Calculated properties

compound & space group & method & (ρλ)_max (worst transport axis) [×10⁻¹⁶ Ω m²] \\
\hline
MgHf$_4$Co$_5$ & No. 123 & r2SCAN & 220 \\